Computed values

HgMg3Te4 (space group P-43m, no. 215)
functional: r²SCAN+rVV10
elastic constant (C11): 49.7 GPa
elastic constant (C12): 34.4 GPa
elastic constant (C44): 18.6 GPa

In2SrP2 (space group P21/m, no. 11)
functional: r²SCAN+rVV10
elastic constant (C11): 82.0 GPa
elastic constant (C12): 38.7 GPa
elastic constant (C13): 26.6 GPa
elastic constant (C22): 115 GPa
elastic constant (C23): 17.6 GPa
elastic constant (C33): 93.4 GPa

PtMnCa2O6 (space group C2/m, no. 12)
functional: r²SCAN+U
elastic constant (C44): 68.8 GPa
elastic constant (C55): 103 GPa
elastic constant (C66): 25.6 GPa
elastic constant (C15): 27.0 GPa
elastic constant (C25): -28.2 GPa
elastic constant (C35): -33.7 GPa

AgMg15 (space group P-6m2, no. 187)
functional: r²SCAN
elastic constant (C11): 72.9 GPa
elastic constant (C12): 30.1 GPa
elastic constant (C13): 23.9 GPa
elastic constant (C33): 78.3 GPa
elastic constant (C44): 25.8 GPa

Ga4PtNiY2 (space group Amm2, no. 38)
functional: r²SCAN
elastic constant (C11): 162 GPa
elastic constant (C12): 111 GPa
elastic constant (C13): 46.3 GPa
elastic constant (C22): 193 GPa
elastic constant (C23): 80.9 GPa
elastic constant (C33): 167 GPa

NbS2BrCl (space group P-1, no. 2)
functional: r²SCAN+rVV10
elastic constant (C11): 112 GPa
elastic constant (C12): 23.1 GPa
elastic constant (C13): 8.2 GPa
elastic constant (C22): 89.6 GPa
elastic constant (C23): 7.9 GPa
elastic constant (C33): 30.1 GPa

NbTiCAs (space group P63mc, no. 186)
functional: r²SCAN
elastic constant (C11): 340 GPa
elastic constant (C12): 108 GPa
elastic constant (C13): 135 GPa
elastic constant (C33): 364 GPa
elastic constant (C44): 176 GPa

CaBr2·4H2O (space group P-1, no. 2)
functional: r²SCAN+rVV10
elastic constant (C45): -2.1 GPa
elastic constant (C46): -0.6 GPa
elastic constant (C56): 1.2 GPa

Ga2PdIrTi2 (space group P-6m2, no. 187)
functional: r²SCAN
elastic constant (C11): 311 GPa
elastic constant (C12): 161 GPa
elastic constant (C13): 105 GPa
elastic constant (C33): 164 GPa
elastic constant (C44): 27.5 GPa

Mg3CuGa3 (space group C2/m)
functional: r²SCAN
elastic constant (C46): 4.1 GPa

AlAg2PdSc4 (space group R-3m, no. 166)
functional: r²SCAN
elastic constant (C11): 147 GPa
elastic constant (C12): 77.1 GPa
elastic constant (C13): 56.4 GPa
elastic constant (C33): 170 GPa
elastic constant (C44): 34.9 GPa
elastic constant (C14): -13.5 GPa

Co6OF11 (space group Cm)
functional: r²SCAN+U
elastic constant (C11): 206 GPa
elastic constant (C12): 60.5 GPa
elastic constant (C13): 114 GPa
elastic constant (C22): 207 GPa
elastic constant (C23): 62.1 GPa
elastic constant (C33): 202 GPa